First-principles data

| Crystal | Symmetry | System | Functional | Remark | Result |
|---|---|---|---|---|---|
| *MoI3 → *MoI2 + *I on Mo5Si3(110) (Si-terminated) | - | - | rev-vdW-DF2 | this method puts whole depositions too far uphill | reaction energy E_rxn, non-interacting separate adsorbates -0.49 eV |
| the reaction Zr(CH3O)(MeCp)2(CH3)* + H* → Zr(CH3O)(MeCp)(CH3)* + MeCpH* on Si-terminated ZrSi2(021) (axes c < a < b) | - | MeCpH: 1-methylcyclopentadiene | harmonic transition-state theory on rev-vdW-DF2 | this method missed its lab check on barriers; the path may rise further; only an estimate, as no saddle converged | 200 °C forward rate constant per site at unit coverages, log10(k/s⁻¹) -10.0; 300 °C forward rate constant per site at unit coverages, log10(k/s⁻¹) -5.9; 400 °C forward rate constant per site at unit coverages, log10(k/s⁻¹) -3.0; log10 of the site-normalized backward rate constant in s⁻¹ at unit coverages, 300 °C -9.1 |
| α-quartz SiO2(0001) (9.7 geminal silanols per nm²) with 6.3 OH per nm² replaced by F | - | one impact of a neutral 50 eV Ar atom, normal incidence, on a line 0.42 Å from F at the top and 1.70 Å from H 0.1 Å below the top, slab at 0 K, depth measured down from the highest host atom, negative above it | r2SCAN molecular dynamics | one trajectory, not a mean | shortest projectile–atom distance in the 0.8 fs snapshot 3.25 angstrom; shortest projectile–atom distance in the 5 fs snapshot 2.60 angstrom; shortest projectile–atom distance in the 9.2 fs snapshot 1.98 angstrom; shortest projectile–atom distance in the 13.5 fs snapshot 1.47 angstrom; shortest projectile–atom distance in the 16.2 fs snapshot 1.37 angstrom; shortest projectile–atom distance in the 20.2 fs snapshot 1.58 angstrom |
| bilayer of H-MoSeTe (Se-Mo-Te from the bottom) in AbA AbA stacking | - | stacking listed bottom to top, anions in uppercase | HSE06-D3(BJ) on r2SCAN+rVV10 geometries | not checked against measurements; sensitive to the layer spacing, which this method didn't relax | stacking energy relative to AbA BcB 164.50 meV per unit cell |
| dimerized Si0.5Ge0.5(100) (2×1) precovered with one H per dimer atom and loaded with an additional 4.9 HF per nm² | - | recoil ejection of GeH2SiF3 from the surface, 4.507 eV of recoil energy imparted along the outward normal to the entire GeH2SiF3 moiety, attached via 1 Ge–Si bond with its Ge lying 1.66 Å beneath the topmost atom, 1.22 nm² simulation cell, 0 K, single run | r2SCAN molecular dynamics | may be off, as the trajectory didn't conserve energy well | outward normal displacement Δz of GeH2SiF3 at 625.3 fs 3.5 angstrom; outward normal displacement Δz of GeH2SiF3 at 712.3 fs 4.01 angstrom; outward normal displacement Δz of GeH2SiF3 at 790.3 fs 4.5 angstrom |
| alpha-quartz GeO2 | P3121 | Y on Ge's site next to a vacancy of O, charge 0, spin 1/2, about C1 symmetry, nucleus: O with 2 Ge at 1.74 to 1.76 Å, 3.36 Å from the atom with the most spin | HSE06 | this charge is never the stable one | smallest-magnitude principal value of the ¹⁷O hyperfine tensor -5.47 MHz; oxygen-17 hyperfine interaction tensor eigenvalue with the middle absolute value -5.62 MHz; principal component of A(¹⁷O) with the largest absolute value -12.6 MHz; core correction A1c to the ¹⁷O Fermi-contact hyperfine coupling 1.60 MHz |
| a C dangling bond (backed by three Si) near the interface of Al2O3 on 4H-SiC(0001) | - | 0.9 Å into the 4H-SiC from interface 2, the C face, (000-1), of 4H-SiC against Al2O3, total charge 0, reaction: C-H → bare C + H on a nearby anion | RPBE + transition-state theory with a kT/h prefactor | one path at one site in one model; a higher saddle may be missing; the same calculation in HSE06 missed its lab check | log10 of the ZPE-corrected forward rate constant in s⁻¹ at 125 °C -33.4; log10 of the ZPE-corrected forward rate constant in s⁻¹ at 400 °C -14.3; log10 of the ZPE-corrected reverse rate constant in s⁻¹ at 125 °C 2.2; log10 of the ZPE-corrected reverse rate constant in s⁻¹ at 400 °C 6.8 |
| reaction of Mo(O)2(OH)(NHMo(O)2(OH)) with HF in water to yield Mo(O)2(OH)(NH2) and Mo(O)2F(OH) | - | solutes in molecular (undissociated) form, 1 M in pure water, implicit solvation only | ωB97M-V/SMD//B3LYP-D4 | checked against only a few measurements; the continuum hydrates HF too weakly | reaction free energy at 25 °C -81.7 kJ mol⁻¹; electronic reaction energy ΔE -82.1 kJ mol⁻¹ |
| short-circuited Rh/o-Hf0.5Zr0.5O2/Rh heterostructure (polar Pca2_1 phase, all layers (111)-oriented) | - | 6 cation planes thick, ordered alloy, fcc Rh strained to fit the film, abrupt single-domain model, polarization counted from cubic fluorite, with 1/2 O removed for each outermost cation at its top interface, polarized toward the top interface | r2SCAN+rVV10 | not checked against measurements; includes any change in the interface's reconstruction | reduction energy of the stoichiometric interface (relative to O2 at 0 K, uncorrected) 3.41 eV per O removed |
| bare InP(110) | - | reaction H2O → OH* + H* (dissociative adsorption), 1.47 nm² cell | transition-state theory on HSE06-D3(BJ)//r2SCAN+rVV10 | r2SCAN+rVV10 missed its lab check on barriers | log10 of the rate in s⁻¹ per unoccupied site for gas-phase reactant at 1 Torr crossing the barrier at 200 °C -4.8; log10 of the rate in s⁻¹ per unoccupied site for gas-phase reactant at 1 Torr crossing the barrier at 300 °C -3.5; log10 of the rate in s⁻¹ per unoccupied site for gas-phase reactant at 1 Torr crossing the barrier at 400 °C -2.6; log10 of the rate constant in s⁻¹ from the adsorbed state at 100 °C -7.7; log10 of the rate constant in s⁻¹ from the adsorbed state at 200 °C -3.4; log10 of the rate constant in s⁻¹ from the adsorbed state at 300 °C -0.6 |
| interfacial Cu in the Mo(110)/N-TaN(0001) coincidence interface (N-terminated TaN, WC structure type) | - | one solute per 1.05 nm² of interface, lattice-matched at 15:14 surface cells with a 0.4° twist, mismatch strain of 1.4% and -0.7% taken up by TaN | RPBE | not checked against measurements; an idealized interface, with no sites tried inside the TaN | solute binding energy at the most stable site relative to a substitutional site in bulk Mo, negative if bound -0.38 eV |
| extra Rh atom in phosphosilicate glass with one P to eight Si | - | Fermi level in the centre of the gap | DD-PBE0 on r2SCAN geometries | not checked against measurements; the glass is a bond-switching model | thermodynamically stable charge state 1 e |
| O vacancy near the amorphous SiO2/β-Ga2O3(-201) interface | - | 1.0 Å into the β-Ga2O3 from interface 1, total charge +2, reaction: H in the O vacancy + H on a nearby anion → the vacancy + H2 | HSE06 | one path at one site in one model; not checked against measurements | ETS − EIS 2.45 eV; reverse barrier 0.10 eV; EFS − EIS 2.35 eV |
| orthorhombic titanium disilicide | Fddd | unsupported (111) film with a thickness of 1.24 nm, made, a < b < c setting, 20 atomic layers, Si-terminated on both faces with the cut 0.28 Å above the next Si layer, ordered H adlayer of 4.4 atoms/nm² on the top face, 300 K, current along [1-10] | r2SCAN | not checked against measurements | width-normalized ballistic conductance 5.08 G₀/nm; ballistic conductance normalised to cross-sectional area 0.317 ×10¹⁵ S/m²; bulk-normalized ballistic conductance per area 0.510; σ/σ_bulk in the constant relaxation time approximation with τ = τ_bulk 0.234 |
| bixbyite In2O3 | Ia-3 | N on O's site next to Si on In's site, in its lowest form at each charge | HSE06 | not checked against measurements | min. slope of formation energy vs. (001) biaxial tensile strain across orientational variants of the defect, q = +4, EF = VBM -230 meV/%; largest (most positive) strain derivative of the formation energy among defect orientations, (001) biaxial tension, charge state +4, Fermi level at the valence band maximum 25 meV/%; strain derivative of the defect formation energy for uniaxial stress along [110] (tensile strain positive), charge state +4, EF at the VBM, minimum over defect orientations -96 meV/%; max. dE_f/dε over orientations (uniaxial stress ∥ [110], tensile ε > 0, q = +4, EF = E_VBM) 11 meV/% |
| monoclinic hafnium oxide | - | sulfur–barium complex (S_O–Ba_Hf), charge +2, on the O site with 3 Hf at 2.04 to 2.14 Å, atom: O with 1 S at 1.65 Å, 2 Hf at 2.13 to 2.31 Å and 1 Ba at 2.57 Å, 1.6 Å from the defect | r2SCAN ΔSCF | such values missed their lab check | O 1s BE shift referenced to the same crystallographic site in the pristine host 2.24 eV; O 1s core-level shift with respect to the site-averaged pristine bulk value 1.99 eV; initial-state term of ΔEB(O 1s) (defective minus perfect crystal, same site) 2.31 eV; ΔEB(O 1s) due to final-state effects (vs. the same site in the pristine host) -0.07 eV |